Calculated properties

r²SCAN gives a (001) slab of TiCoAl in Cmcm (4.0-Å-thick slab) an average distance from each atom to its closest neighbor of 2.268 angstrom, a film thickness (nucleus to nucleus) of 2.153 angstrom and a shortest interatomic contact of 2.213 angstrom. r2SCAN+SOC gives a (010) slab of CsSnSb in C2/m (8.9-Å-thick slab) (remark: doubtful: it includes the strain energy of another functional's geometry) a γ_surf of 0.28 J/m^2.